First-principles data

Mg4Zn3O7 (space group I4/mmm) by r2SCAN -> lightest principal electron mass 0.29 m_e, electron effective mass in the heaviest direction 0.33 m_e, energy of the next band above the CBM at the same k-point, relative to the CBM 1.52 eV, smallest vertical gap to the next band up among states near the conduction band edge 1.14 eV, splitting between the spin-up and spin-down conduction band minima 0.00 eV, hole effective mass in the lightest direction 0.72 m_e
Cs3K(TeO3)2 (space group P321) by r2SCAN -> lightest principal electron mass 1.42 m_e, electron effective mass in the heaviest direction 5.30 m_e, energy of the next band above the CBM at the same k-point, relative to the CBM 1.06 eV, smallest vertical gap to the next band up among states near the conduction band edge 0.55 eV, splitting between the spin-up and spin-down conduction band minima 0.00 eV, hole effective mass in the lightest direction 1.76 m_e
Zn16PbSn7Si8P32 (space group P-4) by r2SCAN -> lightest principal electron mass 0.33 m_e, electron effective mass in the heaviest direction 0.37 m_e, energy of the next band above the CBM at the same k-point, relative to the CBM 0.37 eV, smallest vertical gap to the next band up among states near the conduction band edge 0.32 eV, splitting between the spin-up and spin-down conduction band minima 0.00 eV, hole effective mass in the lightest direction 0.45 m_e
BaPr2Lu2O7 (space group P21) by r2SCAN -> lightest principal electron mass 1.49 m_e, electron effective mass in the heaviest direction 15.03 m_e, energy of the next band above the CBM at the same k-point, relative to the CBM 0.25 eV, smallest vertical gap to the next band up among states near the conduction band edge 0.00 eV, splitting between the spin-up and spin-down conduction band minima 0.00 eV, hole effective mass in the lightest direction 1.24 m_e
Ag16Cd7PdSi8Se24S8 (space group Cm) by r2SCAN -> lightest principal electron mass 0.57 m_e, electron effective mass in the heaviest direction 1.17 m_e, energy of the next band above the CBM at the same k-point, relative to the CBM 1.92 eV, smallest vertical gap to the next band up among states near the conduction band edge 1.61 eV, splitting between the spin-up and spin-down conduction band minima 0.00 eV, hole effective mass in the lightest direction 0.61 m_e
SrCu2GeSe4 (space group Ama2) by r2SCAN -> lightest principal electron mass 0.43 m_e, electron effective mass in the heaviest direction 1.18 m_e, energy of the next band above the CBM at the same k-point, relative to the CBM 0.74 eV, smallest vertical gap to the next band up among states near the conduction band edge 0.49 eV, splitting between the spin-up and spin-down conduction band minima 0.00 eV, hole effective mass in the lightest direction 0.44 m_e
AgGaSi3H2Br3 (space group P-1) by r2SCAN -> lightest principal electron mass 0.28 m_e, electron effective mass in the heaviest direction 0.50 m_e, energy of the next band above the CBM at the same k-point, relative to the CBM 0.40 eV, smallest vertical gap to the next band up among states near the conduction band edge 0.31 eV, splitting between the spin-up and spin-down conduction band minima 0.00 eV, hole effective mass in the lightest direction 0.34 m_e
BaSrCoUO6 (space group P-1) by r2SCAN+U (remark: or more) -> lightest principal electron mass 50.00 m_e, electron effective mass in the heaviest direction 50 m_e